Calculated properties

InGaZnO4 (amorphous, quench rate = 270 K/ps), O atom (bonded to 2 In and 1 Ga; 3.07 Å from the defect) at an O vacancy holding two H (charge 0; as two H on metals; the missing O was bonded to 2 In and 1 Ga; nearest metals Ga at 1.8 Å, In at 2.3 Å, Zn at 2.8 Å, In at 2.9 Å and Zn at 3.5 Å) / DFT (r2SCAN) (remark: not checked against measurements; a learned potential made the glass; includes a lasting rearrangement of the glass; with the core hole its sign may differ) / O 1s binding energy shift in the initial-state approximation, relative to the O mean in the pristine film: 0.06 eV / initial-state contribution to the O 1s binding energy shift, referenced to the same atom with no defect present: -0.04 eV